DFT results

Within r²SCAN, Si3 Sn1 Zr2 [C222_1] is found to have a density of 5.87 g/cm³, an energy above competing phases of 223 meV/atom, a cohesive energy of 5.21 eV/atom and a states at Fermi level of 0.32 per eV per atom.